When Ge at the Co position (Ge(Co)) in cubic Laves phase TiCo2 (1 out of 16) is calculated with PBEsol, the energy of substitution is -0.84 eV.